* MgLu2GeO6 (R-3): HLE16 (remark: doubtful) hole conductivity effective mass (directional harmonic mean) 2.327 m₀
* LiGaSi (P63/mmc): PET-MAD-S 1.6 (machine-learned potential) lowest zone-center optical phonon frequency (negative if imaginary) -108.3 1/cm
* GdPd2In (Fm-3m), +2% biaxial strain in the (001) plane, other dimensions held: r2SCAN lowest zone-center optical phonon frequency (negative if imaginary) 54.13 1/cm
* scheelite-type CaZnF4: r2SCAN lowest zone-center optical phonon frequency (negative if imaginary) 78.95 1/cm, one-third of the trace of the high-frequency dielectric tensor 2.272, orientationally averaged refractive index in the long-wavelength limit 1.507, birefringence Δn (ne − no) -0.009; vs experiment: refractive index 1.455 (at 589 nm, along c)
* 1T-titanium ditelluride, uniaxial strain ∥ [1-100]: +0.5%: LDA DOS near EF (about ±0.2 eV) 0.515 states/eV per atom, average Fermi velocity 3.904 10⁵ m/s, E_strain 0.163 meV/atom, uniaxial normal stress (compression negative) 0.388 GPa
* Ga4NAs3 (Pmm2): LDA DOS near EF (about ±0.2 eV) 0.036 states/eV per atom
* Nb2VRh (P4/mmm), (001) plane strained biaxially by +4.5%, remaining dimensions unchanged: r2SCAN (remark: without LO-TO splitting) highest Γ-point phonon frequency 246 1/cm
* MoN (molybdenum mononitride) (P63/mmc): SevenNet-0 (machine-learned potential) (remark: without LO-TO splitting) highest Γ-point phonon frequency 516 1/cm
* chalcopyrite lithium indium telluride, (110) plane strained biaxially by +0.8%: HSE06 computed Eg (direct) 2.240 eV; vs experiment: unstrained LiInTe2 (tetragonal, I-42d): band gap 1.5 eV (direct)
* Pd2CuAl (P4/mmm): LDA average volume per atom 13 Å3/atom
* Rb2P2SO5 (Imm2), cell parameters taken from Cs2P2SO5: HSE06+BSE lowest direct exciton binding energy 2.507 eV, lowest optically allowed excitonic transition energy 4.516 eV, n(589 nm) with excitonic effects 1.639
* Ti3Nb2AlRu6 (C2/m): PET-OMat-S (machine-learned potential) ΔHf -0.6 eV per atom
* CsPbAlCl6 (P312): MACE-MPA-0+D3(BJ) (machine-learned potential) ΔHf -1.7 eV per atom
* CoNi5 (Cmmm): PET-OMat-S (machine-learned potential) lowest zone-center optical phonon frequency (negative if imaginary) 183.4 1/cm
* Ta4V2C3 (P3m1), cell parameters taken from Ta4Nb2C3: r²SCAN+SOC DOS near EF (about ±0.2 eV) 0.324 states/eV per atom
* Ag2HgSiS3Se (Cm): r2SCAN average volume per atom 23 Å3/atom
* CuPd (P3m1): r2SCAN volumetric mass density 10.55 g/cc, average nearest-neighbor distance ⟨dNN⟩ 2.555 Å, cell length a 2.691 Å, lattice parameter c 8.533 Å, ⟨d⟩ from the Cu site to its 12 NNs 2.623 Å
* SnSi6C7 (R3m): r2SCAN (remark: without LO-TO splitting) highest Γ-point phonon frequency 959 1/cm
* MgZn3F8 (Immm): r²SCAN+D4 lowest zone-center optical phonon frequency (negative if imaginary) 60.30 1/cm, one-third of the trace of the high-frequency dielectric tensor 2.290, orientationally averaged refractive index in the long-wavelength limit 1.513
* In4As3Sb (R3m): r2SCAN average volume per atom 30 Å3/atom
* Mg4STe3 (Cm), +2% biaxial strain in the (001) plane: LDA average volume per atom 30 Å3/atom
* TaPtAl (F-43m): HSE06 computed Eg (direct) 1.214 eV
* GaAlPSb (P-4m2), pressurized to 3 GPa: MS0 computed Eg (direct) 0.847 eV
* InCu (P63/mmc): r²SCAN+rVV10 computed bandgap 0.0 eV
* KNa2P (Pmmn), +1.5% biaxial strain in the (001) plane: PET-OMAD-S (machine-learned potential) lowest zone-center optical phonon frequency (negative if imaginary) 54.10 1/cm
* In4Sn4BiSb3 (P-43m): LDA (remark: doubtful: the cell and its end members may not have kept one structure) energy relative to the composition-weighted average of InSnBi and InSnSb in their F-43m forms -0.328 meV/atom
* Sc3InN4 (Pm-3m): PET-OMat-S (machine-learned potential) mean phonon thermal conductivity κph at a temperature of 300 K 14.46 W/m·K, direction-averaged lattice contribution to the thermal conductivity at 300 K with every element isotopically pure 14.47 W/m·K
* In3Ga3Al2Sb8 (R3m): PET-OMAD-S (machine-learned potential) Hill shear modulus 23.43 GPa, Hill Young's modulus EH 59.89 GPa, elastic stiffness c11 80.08 GPa, elastic stiffness c12 28.48 GPa, elastic stiffness c13 25.03 GPa, elastic stiffness c33 87.92 GPa
* SnGe2C (R3m), (0001) plane strained biaxially by +1%: r2SCAN cell length a 3.819 Å, lattice parameter c 18.71 Å, volumetric mass density 5.819 g/cc, average nearest-neighbor distance ⟨dNN⟩ 2.173 Å, minimum distance from Ge to its nearest neighbors 1.999 Å, d_max from Ge to its first coordination shell 2.641 Å
* MgZrPdAg (F-43m): TM ΔHf -0.3 eV per atom
* BeMg2ZnSeTe3 (Amm2): PET-MAD-S 1.6 (machine-learned potential) ΔHf -0.9 eV per atom
* Sr9Te2Se (C2/m): HSE06 ΔHf -0.9 eV per atom